[r2SCAN meta-GGA] ZrTiPd (P4/nmm): formation energy per atom = -0.46 eV per atom
[OFR2] RbCsCaH₄ (I4mm): formation energy per atom = -0.41 eV per atom
[DFT-LDA] Si₆GeSn₅ (P3m1) (remark: doubtful: it includes the strain energy of another functional's geometry): formation energy per atom = 0.14 eV per atom
[PET-OMat-S (machine-learned potential)] HfRhNiCu (Pmmm): formation energy per atom = -0.56 eV per atom
[r2SCAN+D3(BJ)-ATM] ScZn₂ (Fd3̄m): formation energy per atom = -0.41 eV per atom
[DFT-LDA] Zr2V3Cr (R-3m) (remark: doubtful: it includes the strain energy of another functional's geometry): formation energy per atom = 0.03 eV per atom
[DFT (PBEsol)] AgBC₄PN₃ (R3m): formation energy per atom = 0.51 eV per atom
[LAK] rock-salt GeS (Fm3̄m): formation energy per atom = -0.09 eV per atom; vs experiment: GeS (orthorhombic, Pnma): formation enthalpy -69 kJ/mol
[r2SCAN meta-GGA] In₃GaN₂SbAs (Cm): formation energy per atom = -0.05 eV per atom
[PET-OMat-S (machine-learned potential)] LaAgZnGa₂ (I4̄m2): formation energy per atom = -0.48 eV per atom
[SOGGA11] YNiP₂ (I4̄m2): formation energy per atom = -1.17 eV per atom
[SevenNet-0+D3(BJ) (machine-learned potential)] Sr₂ScNbO₆ (R3̄): formation energy per atom = -3.21 eV per atom
[r2SCAN+SOC] ordered Cs₀.₇₅Rb₀.₂₅CaAs₀.₅Sb₀.₅ (I4mm): formation energy per atom = -1.03 eV per atom
[r2SCAN meta-GGA] ScBiO₃ (C2/m): formation energy per atom = -2.54 eV per atom
[HSE06 hybrid DFT] Ti₃MoNi₂ (P4/mmm) (remark: doubtful: it includes the strain energy of another functional's geometry): formation energy per atom = -0.25 eV per atom
[r2SCAN meta-GGA] Cd3Sn3Bi2AsSb3 (Cm): formation energy per atom = -0.01 eV per atom